Computed values

We ran r2SCAN+rVV10 on a film of Rh (001) on Sc2O3 (110) and found that its film–substrate separation is 1.97 Å. When Fm-3m NaI(110) on F-43m GaP(110) is calculated with r2SCAN+rVV10 with HSE06 band edges, the valence band discontinuity ΔE_v (positive if higher in NaI) is -0.83 eV and the conduction band discontinuity ΔE_c (positive if higher in NaI) is 1.43 eV.